First-principles data

With harmonic transition-state theory on optB88-vdW//rev-vdW-DF2, we obtain for Co(CH2CHCH2)(CO)3_ad → Co(CH2CHCH2)(CO)2_ad + CO_ad on H-precovered CoSi2(111) (Si-term., 8.1 H_ad/nm²) (lateral cell area: 1.49 nm²) (remark: the same calculation in rev-vdW-DF2 missed its lab check on clean surfaces' barriers; the layer has a lower arrangement that the search missed; any barrier to entering the layer is left out; may be too fast, as any rise to the separated fragments isn't counted) a log10 of the unblocked reaction probability per gas-surface encounter at 300 °C (no blocking by the layer) of 0.0.
With harmonic transition-state theory on optB88-vdW//rev-vdW-DF2, we obtain for SiF3N(CH3)2* -> SiF2N(CH3)2* + F* on PtSi(011) with Si termination, in the b < a < c setting (remark: the same calculation in rev-vdW-DF2 missed its lab check on barriers) a log10 of the reaction probability per incident gas molecule at 300 °C of -2.6.
With harmonic transition-state theory on optB88-vdW//rev-vdW-DF2, we obtain for bond cleavage in N2O* to yield N2* and O* on Ir(111) with an acetylacetonate adlayer of 3.1 ligands nm⁻² (1.61 nm² cell, acac: acetylacetonate) (remark: the same calculation in rev-vdW-DF2 missed its lab check on clean surfaces' barriers; the layer has a lower arrangement that the search missed; the search may have missed a lower arrangement of the layer) a log10 of the unblocked reaction probability per gas-surface encounter at 300 °C (no blocking by the layer) of 0.0.
With harmonic transition-state theory on optB88-vdW//rev-vdW-DF2, we obtain for the reaction Ti(CH3)2Cp2* → Ti(CH2)(CH3)Cp2* + H* on Si-terminated C54-TiSi2(111) precovered with 5.5 I per nm² (lateral cell area: 1.82 nm²) (remark: the same calculation in rev-vdW-DF2 missed its lab check on clean surfaces' barriers; the layer rearranges into a higher form than its reference, and a lower one may exist; may be too fast, as any rise to the separated fragments isn't counted) a log10 of the unblocked reaction probability per gas-surface encounter at 300 °C (no blocking by the layer) of -11.4.